Simulation summary

Sr$_2$CuO$_3$ (space group Immm) (ε_[001] = +2%, uniaxial) was studied in HISS, where its DOS near E$_F$ (about ±0.2 eV) equals 0.086 states/eV per atom, its energy relative to the unstrained structure equals 2.933 meV atom⁻¹ and its longitudinal stress in uniaxial tension (+) or compression (−) equals 3.228 GPa.

AlGaTa$_2$O$_8$ (space group Cm) was studied in r2SCAN+D3(BJ), where its theoretical bandgap equals 4.61 eV.

Within r2SCAN meta-GGA, BaSr$_2$CaS$_4$ (space group Cmmm) is found to have a calculated density of 3.599 g cm⁻³, an average nearest-neighbor distance ⟨d$_{NN}$⟩ of 2.973 Å, an a of 8.574 Å, a b-axis lattice constant of 12.11 Å, a c of 4.274 Å and an average nearest-neighbor distance around Sr (CN = 6) of 3.030 Å.

Within GGA-PBEsol, In$_3$B$_2$As$_5$ (space group R3m) (remark: without LO-TO splitting) is found to have a highest phonon wavenumber at q = 0 (without LO–TO splitting) of 635 cm⁻¹.